BiSc3S6 [P21/m] by Boltzmann equation in r2SCAN+rVV10 => share of the lattice thermal conductivity that is tunnelling between modes in r2SCAN with dispersion forces at 300 K 20.6 %, ratio of the best direction's lattice thermal conductivity to the worst's at 300 K by the Boltzmann equation in r2SCAN 2.44, lattice thermal conductivity in its worst direction at 300 K by the Boltzmann equation in r2SCAN 1.14 W/(m K), mean width of the phonons, as a share of their frequency, in r2SCAN with dispersion forces at 300 K 2.7 %, mean lattice thermal conductivity at 300 K by the Boltzmann equation in r2SCAN 1.84 W/(m K)
Cu2HgSiTe3Se [Cm] by Boltzmann equation in r2SCAN+rVV10 => share of the lattice thermal conductivity that is tunnelling between modes in r2SCAN with dispersion forces at 300 K 4.54 %, ratio of the best direction's lattice thermal conductivity to the worst's at 300 K by the Boltzmann equation in r2SCAN 1.21, lattice thermal conductivity in its worst direction at 300 K by the Boltzmann equation in r2SCAN 1.64 W/(m K), mean width of the phonons, as a share of their frequency, in r2SCAN with dispersion forces at 300 K 3.1 %, mean lattice thermal conductivity at 300 K by the Boltzmann equation in r2SCAN 1.86 W/(m K)
monoclinic ordered Ga0.75Al0.25N [#6] by Boltzmann equation in r2SCAN+rVV10 => share of the lattice thermal conductivity that is tunnelling between modes in r2SCAN with dispersion forces at 300 K 0.05 %, ratio of the best direction's lattice thermal conductivity to the worst's at 300 K by the Boltzmann equation in r2SCAN 1.31, lattice thermal conductivity in its worst direction at 300 K by the Boltzmann equation in r2SCAN 130.54 W/(m K), mean width of the phonons, as a share of their frequency, in r2SCAN with dispersion forces at 300 K 0.3 %, mean lattice thermal conductivity at 300 K by the Boltzmann equation in r2SCAN 146.17 W/(m K)
monoclinic silver zinc indium telluride (AgZnInTe3) [#8] by Boltzmann equation in r2SCAN+rVV10 => share of the lattice thermal conductivity that is tunnelling between modes in r2SCAN with dispersion forces at 300 K 2.86 %, ratio of the best direction's lattice thermal conductivity to the worst's at 300 K by the Boltzmann equation in r2SCAN 1.25, lattice thermal conductivity in its worst direction at 300 K by the Boltzmann equation in r2SCAN 2.16 W/(m K), mean width of the phonons, as a share of their frequency, in r2SCAN with dispersion forces at 300 K 2.9 %, mean lattice thermal conductivity at 300 K by the Boltzmann equation in r2SCAN 2.40 W/(m K)